DFT results

When one impact of a neutral 5 eV H atom on p(2×2) asymmetric-dimer model of clean Si(100) (normal incidence, aimed 0.1 Å from the topmost Si atom, impact parameters 0.10 Å to top-layer Si and 1.82 Å to Si lying 1.4 Å below the top, slab temperature 0 K, at maximum force on the projectile) is calculated with PBEsol on r2SCAN geometries (remark: not checked against measurements; one trajectory, not a mean), the potential energy (relative to the slab at rest and the projectile far away) is 4.84 eV.